First-principles data

1. pristine Ir(111), C atom (bonded to 3 H and C) of intact adsorbed HNEtMe, adsorbed at a surface density of 0.98 × 10¹⁴ per cm²: RPBE ΔSCF on r2SCAN+rVV10 geometries (remark: its lab check passed, but had no case like this) E_B(C 1s) (E_F = 0, calibrated to one experimental line) 284.49 eV
2. bare m-ZrO₂(1̄11) surface, C atom (bonded to 2 C and F, and to Zr of the surface) of intact adsorbed hexafluorobutadiene, adsorbed at a surface density of 0.75 × 10¹⁴ per cm²: r2SCAN ΔSCF on r2SCAN+rVV10 geometries (remark: its lab check passed, but had no case like this; at best metastable, as a reacted form is lower) E_B(C 1s) (adsorbate-free surface E_vac = 0, calibrated to one experimental line) 291.03 eV
3. (101) face of alpha-cristobalite SiO₂ carrying 4.9 hydroxyls per square nanometre as single silanols, C atom (in C8H23OSb2Si2; bonded to 3 H and C) of the adsorbed product of the step O-Sb(OEt)2* + Sb(SiMe3)3 → O-Sb(OEt)(Sb(SiMe3)2)* + SiMe3(OEt) (earlier: Sb(OEt)3 binds at O-H and loses OEt as EtOH), adsorbed at a surface density of 0.61 × 10¹⁴ per cm²: HSE06 ΔSCF on r2SCAN+rVV10 geometries (remark: its lab check passed, but had no case like this; the product may have lower forms; less sure, as electrons probably drifted into a level that the hole pulls down) E_B(C 1s) (adsorbate-free surface E_vac = 0, calibrated to one experimental line) 290.26 eV
4. pristine Ti(0001), C atom (in C5H14NSi; bonded to 3 H and N) of reacted SiMe3(NMe2) (split into C5H14NSi (on Ti) and H (on Ti)), adsorbed at a surface density of 0.84 × 10¹⁴ per cm²: r2SCAN ΔSCF on r2SCAN+rVV10 geometries (remark: its lab check passed, but had no case like this; other products may be lower) E_B(C 1s) (E_F = 0, calibrated to one experimental line) 285.89 eV
5. hydroxyl-covered monoclinic HfO₂(001) with a bridging OH density of 7.6 × 10¹⁴ cm⁻², C atom (in C2H5Zn; bonded to 3 H and C) of the adsorbed product of the step O-H* + ZnEt2 → O-ZnEt* + C2H6, adsorbed at a surface density of 0.95 × 10¹⁴ per cm²: PBEsol ΔSCF on r2SCAN+rVV10 geometries (remark: its lab check passed, but had no case like this; the product may have lower forms) E_B(C 1s) (adsorbate-free surface E_vac = 0, calibrated to one experimental line) 289.35 eV
6. clean β-Si₃N₄(0001) surface, C atom (bonded to 2 H and 2 C; C-C 1.50 to 1.52 Å) of intact adsorbed Ru(EtCp)2, adsorbed at a surface density of 0.67 × 10¹⁴ per cm²: r2SCAN ΔSCF on r2SCAN+rVV10 geometries (remark: its lab check passed, but had no case like this; the surface is metastable, as it has a lower form; partly dissociated, with a bond stretched by over 18%) E_B(C 1s) (adsorbate-free surface E_vac = 0, calibrated to one experimental line) 291.53 eV
7. F-covered anatase TiO₂(101) surface with 5.2 nm⁻² terminal and 5.2 nm⁻² bridging F, C atom (bonded to 3 H and C; one of 2 alike) of intact adsorbed iPrOH, adsorbed at a surface density of 0.86 × 10¹⁴ per cm²: r2SCAN ΔSCF on r2SCAN+rVV10 geometries (remark: its lab check passed, but had no case like this) E_B(C 1s) (adsorbate-free surface E_vac = 0, calibrated to one experimental line) 291.03 eV
8. SnO₂(110) (rutile), hydroxylated, with 4.7 terminal OH/nm² and 4.7 bridging OH/nm², C atom (in C2H3O2; bonded to 2 O and C) of the adsorbed product of the step OH* + AcOH → OAc* + H2O, adsorbed at a surface density of 0.78 × 10¹⁴ per cm²: PBEsol ΔSCF on r2SCAN+rVV10 geometries (remark: its lab check passed, but had no case like this; the product may have lower forms) E_B(C 1s) (adsorbate-free surface E_vac = 0, calibrated to one experimental line) 293.72 eV